We ran ωB97M-V//r²SCAN+rVV10 with a CCSD(T) cluster correction on the reaction SiH3* + H* → SiH2* + H2(g) (elimination from an adsorbed fragment; the group's H leaves with the other site's H, and its Si atom bonds to that site) at neighbouring atoms of two dimers in one row (Si-SiH3 and Si-H) on Si(001)-(2×1) with all other surface sites capped by H (2.36 nm² cell) (remark: not checked against measurements) and found that its ΔE_rxn (separated products) is 1.38 eV, its ΔE_rxn (adsorbed products, before desorption) is 1.31 eV and its product desorption energy is 0.08 eV. When the reaction Br* + H* → HBr(g) (recombinative desorption) at facing atoms of two dimer rows (Ge-Br and Ge-H) on clean Si(001)-(2×1) apart from the reaction site (2.36 nm² cell) is calculated with RPBE//r²SCAN+rVV10 (remark: not checked against measurements; a bare dimer is flat rather than buckled in some state; a state with two lone dangling bonds may have a lower, spin-polarized form), the ΔE_rxn (separated products) is 1.11 eV.